First-principles data

crystal, space group, system, functional, remark, result
4H-ZnS, -, -, r2SCAN, -, minimum optical phonon frequency ω_min at the Γ point (imaginary modes negative) 57.07 cm⁻¹
ordered Mg0.5Zn0.5O, Pmn21, under uniaxial strain of -1.6% in the [001] direction, PET-MAD-S 1.6 (machine-learned potential), -, minimum optical phonon frequency ω_min at the Γ point (imaginary modes negative) 77.66 cm⁻¹
Cd3Se2Te, P3m1, (0001) in-plane biaxial strain of +1%, r2SCAN, -, minimum optical phonon frequency ω_min at the Γ point (imaginary modes negative) 28.07 cm⁻¹
In2Ga3SbAs4, R3m, -, PET-MAD-S 1.6 (machine-learned potential), -, minimum optical phonon frequency ω_min at the Γ point (imaginary modes negative) 32.18 cm⁻¹
HfSnS4 (hafnium tin sulfide), P-3m1, pressurized to 0.5 GPa, PBE+D3(BJ), -, "minimum optical phonon frequency ω_min at the Γ point (imaginary modes negative) 27.17 cm⁻¹; average high-frequency dielectric constant 8.458; n_avg (long-wavelength limit, mean over directions) 2.908"
VCoSi (vanadium cobalt silicide), F-43m, -, r2SCAN, -, "minimum optical phonon frequency ω_min at the Γ point (imaginary modes negative) 306.7 cm⁻¹; average high-frequency dielectric constant 24.49; n_avg (long-wavelength limit, mean over directions) 4.949; birefringence (ne − no) 0.000"
SnPbO2, P4mm, -1.5% biaxial strain in the (001) plane, PBE+D3(BJ), -, minimum optical phonon frequency ω_min at the Γ point (imaginary modes negative) 99.03 cm⁻¹
zinc-blende Si0.5Ge0.5, -, under uniaxial strain of +2% in the [111] direction, r2SCAN, -, minimum optical phonon frequency ω_min at the Γ point (imaginary modes negative) 403.0 cm⁻¹
Ag2AlGaSe4 (silver aluminum gallium selenide), I-4, -, PBEsol, -, minimum optical phonon frequency ω_min at the Γ point (imaginary modes negative) 26.06 cm⁻¹
HgInS2 (mercury indium sulfide), P63/mmc, -, MACE-MPA-0 (machine-learned potential), -, minimum optical phonon frequency ω_min at the Γ point (imaginary modes negative) -57.16 cm⁻¹
InAgO (indium silver oxide), P-42m, -, MACE-MPA-0 (machine-learned potential), doubtful: it relaxed to a cell whose proportions differ from the given one's by over 8%, minimum optical phonon frequency ω_min at the Γ point (imaginary modes negative) -75.82 cm⁻¹
Co-Pd compound CoPd, P-6m2, under uniaxial strain of +1.5% in the [0001] direction, PBEsol, -, minimum optical phonon frequency ω_min at the Γ point (imaginary modes negative) 133.2 cm⁻¹